Calculated properties

1. AlN (aluminium nitride), complex formed by a vacant aluminum site and an yttrium atom occupying an aluminum lattice site (VAl–YAl), charge -2, spin 1/2, about Cs symmetry, nucleus: Al with 5 N at 1.86 to 2.23 Å, 1.86 Å from the atom with the most spin: PBEsol on HSE06 geometries ²⁷Al nuclear quadrupole coupling constant (NQCC) 9.04 MHz, Voronoi spin population of the atom -0.006 electrons
2. α-Al2O3 [R-3c], Ca on Al's site next to Ga on Al's site, charge 0, spin 1/2, about C1 symmetry, nucleus: Al with 6 O at 1.84 to 1.95 Å, 1.95 Å from the atom with the most spin: r2SCAN on HSE06 geometries ²⁷Al nuclear quadrupole coupling constant (NQCC) 3.63 MHz, Voronoi spin population of the atom 0.001 electrons